BLYP gives Y_{Zr} (site 4 of 4) in Zr4Sr4O11 (P1, no. 1) (site fraction 1/8) a net spin moment of the cell of 0.968 μB and a largest spin moment on one atom of 0.238 μB. PET-MAD-S 1.6 (machine-learned potential) gives the (100) surface of Ca2BeN2 (I4/mmm) (5.3 Å film) a surface energy of 1.76 J/m².